Simulation summary

formula & symmetry & theory & mixing enthalpy with respect to R3c LiNbO3 and R3c NaNbO3 [meV atom⁻¹] \\
\hline
sodium lithium niobium oxide (NaLiNb2O6) & No. 146 & MACE-MPA-0 (machine-learned potential) & 13.18 \\